| compound | symmetry | theory | result |
|---|---|---|---|
| Sr₂Zn₃ | Immm | GGA-PBEsol | formation enthalpy -0.19 eV/atom |
| ZrI | R-3m | r2SCAN+rVV10 | cell volume per atom 29.3 Å³ per atom |